Calculated properties

With r²SCAN+rVV10, we obtain for a substrate-free ZrO₂ film with a thickness of 10 cation layers, cut parallel to the (111) plane of the polar Pca21 crystal (polar axis c, bare) (remark: not checked against measurements) a d_7,8 (cation layers numbered from the P+ surface) of 2.989 Å, a d_8,9 (cation layers numbered from the P+ surface) of 2.984 Å and a d_9,10 (cation layers numbered from the P+ surface) of 2.968 Å.
With r²SCAN+rVV10, we obtain for a free-standing (101) film of 8 cation layers cut from polar orthorhombic (Pca21) Hf0.5Zr0.5O2 (polar axis c, Hf and Zr in alternate planes, bare) (remark: not checked against measurements) a d_7,8 (cation layers numbered from the P+ surface) of 1.604 Å.
Calculations on a free-standing (101) film of 8 cation layers cut from polar orthorhombic (Pca21) HfO2 (polar axis c, with 3 × (O replaced by NH) on each face per 36 Å² cell) with r²SCAN+rVV10 (remark: not checked against measurements; it may have no barrier to the lower form; only metastable) yield a d_7,8 (cation layers numbered from the P+ surface) of 1.601 Å.